Computed values

crystal	space group	case	theory	remark	lowest optical phonon at the zone centre (negative if imaginary) [cm⁻¹]
ordered W0.5Mo0.5Ru3	No. 187	-	DFT (PBE)	-	105.3
Ni2PtMn	No. 12	-	MACE-MPA-0 (machine-learned potential)	-	96.54
Ga2TeSe	P-6m2	+2.4% biaxial strain in the (0001) plane, other dimensions held	DFT-LDA	-	13.88
Ga5SbSe4Te5	Cm	-	MACE-MPA-0 (machine-learned potential)	doubtful: it relaxed to a cell whose proportions differ from the given one's by over 8%	18.09
hcp Sc	No. 194	at p = 4.5 GPa	PET-OMat-S (machine-learned potential)	-	130.9
ordered In0.75Ga0.25Sb	No. 215	-	DFT (PBE)	doubtful	34.29
TiSiC2	No. 186	-	PET-OMat-S (machine-learned potential)	-	101.7
AgCrS2	R3m	+2% biaxial strain in the (0001) plane	r2SCAN meta-GGA	-	29.22